First-principles data

- ZrScN (#187), Mgᵢ defect: r2SCAN (remark: with the framework broken) E_b of one added Mg atom -0.61 eV
- ZnHf₃N (#63), Mgᵢ defect: r2SCAN (remark: with one Zn atom pushed out of its site, with the framework broken) E_b of one added Mg atom -4.17 eV
- GaSi₃C₃N (#6), Mgᵢ defect: r2SCAN E_b of one added Mg atom -7.89 eV, single-Mg insertion potential -3.94 V, partial atomic volume of a single added Mg atom 14.1 Å³, M_tot(host cell + one Mg atom) − M_tot(host cell) 0.00 μB